{"compound": "CaYPt₄Sn₂", "space_group": "No. 187", "system": "(112̄0)-oriented surface, 6.8 Å thick", "method": "HSE06", "remark": "doubtful", "density of states N(E) averaged over approximately EF ± 0.2 eV [states/eV per atom]": 0.394}